| crystal | symmetry | case | method | remark | result |
|---|---|---|---|---|---|
| AgKCl3 | #167 | +1.6% biaxial strain in the (0001) plane, other dimensions held | r2SCAN | - | mean nearest-neighbour distance 2.718 Å; shortest Ag nearest-neighbour distance 2.563 Å; maximum distance from Ag to its first-shell neighbors 2.563 Å |
| Heusler-type Mn3Si | - | +1% biaxial strain in the (001) plane, other dimensions held | PBEsol | doubtful | mean nearest-neighbour distance 2.426 Å; shortest Si nearest-neighbour distance 2.426 Å; maximum distance from Si to its first-shell neighbors 2.426 Å |
| InSiTe3 | - | 2D slab, +3% biaxial strain in its plane | HSE06 | - | mean nearest-neighbour distance 2.588 Å; distance between the outermost atomic planes 3.684 Å; shortest Te nearest-neighbour distance 2.530 Å; maximum distance from Te to its first-shell neighbors 2.530 Å |
| TiO2 | #136 | on the lattice of SnO2 | r2SCAN | - | mean nearest-neighbour distance 2.055 Å; average of the 6 shortest interatomic distances from the Ti site 2.065 Å |
| MgO | - | - | rev-vdW-DF2 | doubtful | mean nearest-neighbour distance 2.111 Å; average of the 2 shortest interatomic distances from the Mg site 2.111 Å |
| CuAu-type IrNb | - | -2.4% biaxial strain in the (100) plane, other dimensions held | r2SCAN | - | mean nearest-neighbour distance 2.752 Å; shortest Nb nearest-neighbour distance 2.752 Å; maximum distance from Nb to its first-shell neighbors 2.861 Å |
| CSe2 | #136 | +1.5% shear strain between [110] and [001] | HSE06+D3 | - | mean nearest-neighbour distance 1.686 Å; shortest C nearest-neighbour distance 1.686 Å; maximum distance from C to its first-shell neighbors 1.686 Å |
| CdSe | #225 | +1.8% shear strain between [110] and [001] | r2SCAN | - | mean nearest-neighbour distance 2.845 Å; shortest Cd nearest-neighbour distance 2.845 Å; maximum distance from Cd to its first-shell neighbors 2.846 Å |
| TaCo5Zn4 | P4/mmm | on the lattice of TaPd5Zn4 | r2SCAN | - | mean nearest-neighbour distance 2.668 Å; average of the 12 shortest interatomic distances from the Co site 2.738 Å |
| GaIr | #62 | on the lattice of IrSi | r2SCAN | - | mean nearest-neighbour distance 2.463 Å; average of the 8 shortest interatomic distances from the Ga site 2.533 Å |
| Cu3CoSc4 | #123 | -3.6% biaxial strain in the (001) plane, other dimensions held | PBEsol | - | mean nearest-neighbour distance 2.677 Å; shortest Co nearest-neighbour distance 2.627 Å; maximum distance from Co to its first-shell neighbors 2.627 Å |
| WTi3N6 | #36 | on the lattice of Zr3WN6 | r2SCAN | - | mean nearest-neighbour distance 1.927 Å; average of the 7 shortest interatomic distances from the Ti site 2.306 Å |
| PtCo6Rh | #123 | -4.5% biaxial strain in the (100) plane, other dimensions held | PBEsol | - | mean nearest-neighbour distance 2.421 Å; shortest Rh nearest-neighbour distance 2.411 Å; maximum distance from Rh to its first-shell neighbors 2.489 Å |
| ordered LuW0.5Mo0.5 | #99 | -3% biaxial strain in the (100) plane, other dimensions held | r2SCAN | - | mean nearest-neighbour distance 2.806 Å; shortest Lu nearest-neighbour distance 2.937 Å; maximum distance from Lu to its first-shell neighbors 3.513 Å |
| LiNbO3-type MgTiO3 | R3c | +2% biaxial strain in the (0001) plane, other dimensions held | HSE06 | - | mean nearest-neighbour distance 1.898 Å; shortest O nearest-neighbour distance 1.849 Å; maximum distance from O to its first-shell neighbors 2.169 Å |
| Chevrel-phase Mo6US8 | - | +3% biaxial strain in the (10-10) plane, other dimensions held | PBEsol | - | mean nearest-neighbour distance 2.446 Å; shortest U nearest-neighbour distance 2.846 Å; maximum distance from U to its first-shell neighbors 2.991 Å |
| AgEuTeF | #129 | +3% uniaxial strain along [110], other dimensions held | PBEsol | - | mean nearest-neighbour distance 2.698 Å; shortest Te nearest-neighbour distance 2.872 Å; maximum distance from Te to its first-shell neighbors 2.872 Å |
| VRb3SeTe3 | #160 | on the lattice of Rb3NbSeTe3 | r2SCAN | - | mean nearest-neighbour distance 2.775 Å; average of the 4 shortest interatomic distances from the V site 2.459 Å |
| β-InSe | P63/mmc | +2% biaxial strain in the (0001) plane, other dimensions held | r2SCAN+D3(BJ) | - | mean nearest-neighbour distance 2.666 Å; shortest In nearest-neighbour distance 2.666 Å; maximum distance from In to its first-shell neighbors 2.798 Å |
| ZnSnHg3Te5 | #160 | on the lattice of Pb3SnZnTe5 | PBEsol | doubtful: a control may not isolate what it is meant to, or may not be quite as described | mean nearest-neighbour distance 2.927 Å; average of the 6 shortest interatomic distances from the Hg site 3.154 Å |
| CdH2 | #62 | on the lattice of CaH2 | PBEsol | - | mean nearest-neighbour distance 1.812 Å; average of the 9 shortest interatomic distances from the Cd site 2.436 Å |
| BaS | #194 | +6.75% shear strain between [0001] and [11-20] | HSE06 | - | mean nearest-neighbour distance 3.106 Å; shortest S nearest-neighbour distance 3.106 Å; maximum distance from S to its first-shell neighbors 3.285 Å |
| Ga3CoTi4 | #25 | on the lattice of Zr4CoGa3 | r2SCAN | - | mean nearest-neighbour distance 2.595 Å; average of the 7 shortest interatomic distances from the Ti site 2.841 Å |
| W2CoPt | Pmmm | on the lattice of W2IrPt | r2SCAN | - | mean nearest-neighbour distance 2.655 Å; average of the 12 shortest interatomic distances from the Co site 2.750 Å |